DFT results

* Hf3Cu4Si2 (space group P-62m): PBEsol ρ_calc 10.60 g/cm^3, energy above the convex hull of competing phases -23 meV/atom, density of states at the Fermi energy 0.35 per eV per atom
* CeMg2Rh (space group Cmcm): r2SCAN ρ_calc 5.42 g/cm^3, energy above the convex hull of competing phases 14 meV/atom, cohesion energy 3.65 eV/atom, density of states at the Fermi energy 0.95 per eV per atom